DFT results

Compound; Space group; Case; Functional; Remark; ΔE_sub [eV]
Pt12InSn3; P4/mmm; Ni substituting for Pt (site 1 of 5), 1 in 24; r2SCAN; -; 0.5
Zr₂S; P6₃/mmc; Hf replacing Zr, sublattice concentration 1/16; AM05; doubtful: it includes the strain energy of another functional's geometry; 0.1
PdTl₂Cl₃Br; Amm2; Se replacing Br, sublattice concentration 1/4; mBEEF; doubtful: it includes the strain energy of another functional's geometry; 1.8
Bi₂PtSr₆; P-62m; Hf replacing Sr (11-fold site), sublattice concentration 1/18; r2SCAN; -; 2.6
titanium aluminide; P3m1; Ta replacing Ti (site 1 of 5), sublattice concentration 1/20; rev-vdW-DF2; doubtful: it includes the strain energy of another functional's geometry; 0.4
zinc metasilicate; Ibam; Sn replacing Si, sublattice concentration 1/8; PBEsol; -; 4.8
ordered Sn₀.₂₅Si₀.₂₅Ge₀.₅; Pmc2₁; Nb replacing Sn (site 2 of 2), sublattice concentration 1/8; LDA; doubtful: it includes the strain energy of another functional's geometry; 2.4
beta-tungsten; -; Pd substitutional (12-fold site), sublattice concentration 1/32; r2SCAN-L; doubtful: it includes the strain energy of another functional's geometry; 0.6